Simulation summary

LDA predicts that Sn-site Nb (Nb_Sn) in orthorhombic SnZrS3Se (Imm2) (1 in 4) (remark: doubtful: it includes the strain energy of another functional's geometry) has a substitution energy of -2.25 eV.

TM predicts that an isolated sheet of monoclinic PtVSe3Te (Pm) (1 layer) has a magnetic moment of 0.17 μB/atom.

optB86b-vdW predicts that orthorhombic Mo13Nb3 (Amm2) has a density of states within about 0.4 eV of the Fermi level of 0.573 states/eV per atom.

OFR2 predicts that a (10-11)-oriented film of Ag4Au (about 10 Å thick ({733} on the underlying cubic axes)) has a density of states within about 0.2 eV of the Fermi level of 0.256 states/eV per atom.

rev-vdW-DF2 predicts that Pt-site Lu (Lu_Pt) in fluorite-type Sn2Pt (1 in 8) has a density of states within about 0.4 eV of the Fermi level of 0.398 states/eV per atom.

EAM (force field) predicts that monoclinic Ni2Pt3PdFe3 (Cm) has a volume of 12.6 Å³/atom.

LDA gives a (100)-oriented film of In2Pd4Ca (about 12 Å thick (on the ordered crystal's own axes), with Ba for the outermost Ca) a density of states within about 0.2 eV of the Fermi level of 0.394 states/eV per atom.

r2SCAN predicts that Sn-site Sb (Sb_Sn) (site 3 of 3) in monoclinic ordered Sn0.375Ge0.625 (Cm) (1 in 12) has a density of states within about 0.4 eV of the Fermi level of 0.164 states/eV per atom.